Crystal & System & Method & Remark & ΔBE(O 1s) relative to the O mean in the defect-free film [eV] \\
\hline
low-density non-crystalline InGaZnO$_{4}$ (mass density 4.75 g/cm³) & O atom (neighbours Ga at 1.92 Å (which has 5 O), In at 2.08 Å (4 O), In at 2.10 Å (4 O); 2.61 Å from the defect) at interstitial H (charge -1; as H on metal; nearest metals Zn at 1.6 Å, In at 2.1 Å, Zn at 2.1 Å, Ga at 3.0 Å and In at 3.2 Å) & r2SCAN ΔSCF & not checked against measurements; a learned potential made the glass; usually not the lowest form at this charge; without the cell's charged background, about 0.2 eV higher per unit of positive charge & -0.34 \\